O at the Σ27 (115)[1-10] symmetric tilt grain boundary in fcc Cu (solute in interstitial positions, 1.0 per nm² of boundary area) was studied in r²SCAN + Landauer transport (remark: this method missed its lab check on pure metals' clean boundaries; may depend on the cell's size; may not be converged; the boundary changed form in its last relaxation), where its specific resistance added to the clean boundary's equals 0.113 fΩ m², its specific resistance equals 0.235 fΩ m², its mean electron reflection probability equals 21.0 % and its Landauer conductance per area equals 0.8930 ×10¹⁵ S/m².

H solute at the Σ5 (310)[001] STGB in bcc Mo (solute in interstitial positions, 3.19 per nm² of boundary area) was studied in PBEsol + Landauer transport (remark: the same calculation in r2SCAN missed its lab check on pure metals' clean boundaries), where its specific resistance added to the clean boundary's equals 0.063 fΩ m², its specific resistance equals 0.700 fΩ m², its mean electron reflection probability equals 47.0 % and its Landauer conductance per area equals 0.6715 ×10¹⁵ S/m².

Mg at the (10-11)[1-210] symmetric tilt grain boundary in hcp Ru (solute in place of Ru, solute density per area 1.52 nm⁻²) was studied in r²SCAN + Landauer transport (remark: this method missed its lab check on pure metals' clean boundaries; may not be converged), where its specific resistance added to the clean boundary's equals 0.202 fΩ m², its specific resistance equals 0.486 fΩ m², its mean electron reflection probability equals 44.1 % and its Landauer conductance per area equals 0.9078 ×10¹⁵ S/m².